Simulation summary

At the r2SCAN+rVV10 level, the Zn(0001)–Si-ended W5Si3-type Mo5Si3(110) interface shows a reversible work per unit area to separate the interface into two free surfaces of 1.79 J m⁻², an interfacial work of adhesion (bounded above by 2γ of the metal) of 1.15 J m⁻², a Young contact angle θY of 0 ° and an interfacial distance of 1.96 Å.